{"compound": "Al1 Ba2 Ga3", "space_group": "Fmmm, #69", "method": "DFT-r2SCAN", "plasma frequency ω_p [eV]": 2.61, "root-mean-square Fermi velocity [×10⁵ m/s]": 3.53, "interconnect figure of merit ρλ [×10⁻¹⁶ Ω m²]": 28.5, "lowest free-carrier plasma energy [eV]": 1.52, "largest principal value of ω_p [eV]": 3.07, "resistivity × MFP along the best axis [×10⁻¹⁶ Ω m²]": 21.2}
{"compound": "Br1 H1 I1 Tl1", "space_group": "R3m, #160", "method": "r2SCAN+rVV10", "electric field gradient V_zz at Tl [×10²¹ V/m²]": 2.78, "EFG asymmetry (Tl)": 0.00, "electric field gradient V_zz at H [×10²¹ V/m²]": 0.92, "EFG asymmetry (H)": 0.00, "H quadrupolar coupling constant C_Q (absolute value) [MHz]": 0.064, "highest pure quadrupole resonance frequency of hydrogen [MHz]": 0.048}